Calculations on B1 ZrN with PBEsol yield an average DOS within approximately ±0.2 eV of the Fermi level of 0.326 states/eV per atom and a mean Fermi velocity ⟨vF⟩ of 10.37 10⁵ m/s.
With r2SCAN+rVV10, we obtain for the (010) surface of VWSi4 [Cmmm] (11.7 Å film) an average DOS within approximately ±0.2 eV of the Fermi level of 0.540 states/eV per atom.
Calculations on the (010) surface of HfTiSi4 [Amm2] (3.6 Å film) with PBEsol yield an average DOS within approximately ±0.2 eV of the Fermi level of 0.969 states/eV per atom.
With WC, we obtain for the (11-20) surface of TaNbC2 [R-3m] (7.9 Å film) an average DOS within approximately ±0.2 eV of the Fermi level of 0.469 states/eV per atom.
With r2SCAN, we obtain for the BiCuOTe (1 0 0) surface [P4/nmm, tetragonal] (6.0 Å thick film) (remark: doubtful) an average DOS within approximately ±0.2 eV of the Fermi level of 0.148 states/eV per atom.
Calculations on NiAs-type CuSn with r2SCAN yield an average DOS within approximately ±0.2 eV of the Fermi level of 0.300 states/eV per atom and a mean Fermi velocity ⟨vF⟩ of 12.04 10⁵ m/s.
With PBEsol, we obtain for the Nb2C (11-20) surface [P-3m1, trigonal] (6.3 Å thick film) an average DOS within approximately ±0.2 eV of the Fermi level of 0.848 states/eV per atom.
Calculations on black As with rev-vdW-DF2 yield an average DOS within approximately ±0.2 eV of the Fermi level of 0.070 states/eV per atom.
Calculations on the ordered Hf0.5Ti0.5N (10-10) surface [P-3m1, trigonal] (5.3 Å thick film) with RPBE yield an average DOS within approximately ±0.2 eV of the Fermi level of 0.295 states/eV per atom.
Calculations on the Hf3C2N (0 0 1) surface [Immm, orthorhombic] (4.9 Å thick film) with PBE yield an average DOS within approximately ±0.2 eV of the Fermi level of 0.608 states/eV per atom.
Calculations on the SnAuNi2 (1 1 0) surface [Fm-3m, cubic] (8.8 Å thick film) with PBE yield an average DOS within approximately ±0.2 eV of the Fermi level of 0.652 states/eV per atom.
With PBE+D4, we obtain for the (110) surface of CuSe [F-43m] (5.7 Å film) an average DOS within approximately ±0.2 eV of the Fermi level of 1.424 states/eV per atom.